First-principles data

| crystal | system | functional | newly formed Ge–F bond distance in the product state [Å] | newly formed Ge–H bond distance in the product state [Å] |
|---|---|---|---|---|
| germanium (100) surface in the 2×1 reconstruction with one hydrogen atom at each end of every dimer | etch step (*Ge)2(*GeH)GeCl + HF(g) → (*Ge)2GeClF + *GeH2 (HF breaking the Ge-Ge dimer bond), A_cell = 1.28 nm² | r2SCAN+rVV10 | 1.77 | 1.52 |